Simulation summary

PBEsol+D3(BJ) predicts that Zn at the Al position (site 2 of 2) in In$_{3}$Al$_{2}$As$_{2}$Sb$_{3}$ (Cm, No. 8) (1-in-6 replacement) has a computed gap between the highest occupied and lowest unoccupied levels of 0.000 eV.
HISS gives a neutral Br vacancy (site 2 of 2) in TiBr2 (C2/m) (36-atom cell) a computed gap between the highest occupied and lowest unoccupied levels of 1.952 eV, a M$_{tot}$ per cell of 5 μ_B and a largest atomic spin magnetic moment of 1.532 μ_B.